Simulation summary

We ran DFT-HSE06 on Rb4NaZn3F12 (Im-3m) and found that its calculated energy gap is 0.00 eV.
When ScIn2 (I41/amd, #141) is calculated with DFT-r2SCAN, the Fermi-level DOS projected onto Sc 3d orbitals (per eV per Sc atom) is 0.96, the Fermi-level DOS projected onto In 5s orbitals (per eV per In atom) is 0.047 and the Fermi-level DOS projected onto In 5p orbitals (per eV per In atom) is 0.28.
When La3CSb (P63/mmc) is calculated with r2SCAN+rVV10, the average imaginary part of the interband relative permittivity (800–2500 nm) is 22.
We ran r2SCAN+rVV10 on Cs3CaCe2S6 (C2/m, #12) and found that its EFG tensor eigenvalue Vzz for Ca is 1.19 ×10²¹ V/m², its calcium electric field gradient (EFG) asymmetry parameter is 0.13, its magnitude of CQ(Ca) is 1.17 MHz and its frequency of the uppermost Ca NQR line is 0.251 MHz.
When SmCr2B6 (Immm, #71) is calculated with DFT-r2SCAN, the mean Bader charge on samarium atoms is 1.56 e, the mean Bader charge on chromium atoms is 0.96 e and the mean Bader charge on boron atoms is -0.58 e.
When Mg3GaBi2 (C2/m, #12) is calculated with r2SCAN+rVV10, the Fermi-level DOS projected onto Ga 4s orbitals (per eV per Ga atom) is 0.19, the Fermi-level DOS projected onto Ga 4p orbitals (per eV per Ga atom) is 0.23, the Fermi-level DOS projected onto Bi 6s orbitals (per eV per Bi atom) is 0.008 and the Fermi-level DOS projected onto Bi 6p orbitals (per eV per Bi atom) is 0.46.
When Ba2CdRuO6 (C2/m, #12) is calculated with DFT-r2SCAN, the n(Ba 5p) per atom summed over filled states is 5.9, the occupied Ba 5p band center relative to the Fermi level is -11.28 eV, the n(Cd 4d) per atom summed over filled states is 9.9, the occupied Cd 4d band center relative to the Fermi level is -7.16 eV, the n(Ru 4d) per atom summed over filled states is 5.4 and the occupied Ru 4d band center relative to the Fermi level is -4.78 eV.
When FrRuS2 (Immm, #71) is calculated with r2SCAN+rVV10, the electron m* (∥ b) is 1.3 m₀, the c-axis electron effective mass is 4.7 m₀ and the a-axis electron effective mass is 7.3 m₀.